compound, space group, case, theory, remark, result
GeRu8Si7, #123, "Ge_Si^{×} (site 1 of 5), 32-atom cell", optB88-vdW, -, density of states within about 0.4 eV of the Fermi energy 0.177 states/eV per atom
(001) Ag5Au6Ge surface, #71, 18.3 Å film, SG4, doubtful: it includes the strain energy of another functional's geometry, surface energy 1.17 J/m2
CdF8SiZn, #8, -, HSE, -, computed E_gap 6.28 eV
AlCTi3, #221, "As_Al, 25% As", r²SCAN, -, density of states within about 0.4 eV of the Fermi energy 0.665 states/eV per atom
BaLa2Se3, P-3m1, -, PET-MAD-S 1.6 (machine-learned potential), without LO-TO splitting, maximum zone-center phonon frequency (no LO-TO splitting) 170 1/cm
CaRuP, P4/nmm, -, r²SCAN, -, cell length a 4.062 angstrom; unit cell dimension c 6.750 angstrom; density 5.133 g/cc; average nearest-neighbour interatomic distance 2.589 angstrom; min. internuclear distance 2.370 angstrom
Ni4P2Zr, #136, "V_Ni^{×}, 28-atom cell", BEEF-vdW, -, density of states within about 0.4 eV of the Fermi energy 0.723 states/eV per atom
Al2TiO5, Cmc21, -, GGA-PBEsol, -, computed maximum bandgap in the neighbourhood of the Fermi energy 3.308 eV; computed E_LUMO − E_HOMO 3.308 eV